Simulation summary

At the r²SCAN level, ZnPd2Ag [Fm-3m] shows a computed band gap of 0.00 eV. At the LAK level, Mn<sub>2</sub>CaO<sub>8</sub> [P-3m1, No. 164] shows a computed band gap of 1.88 eV.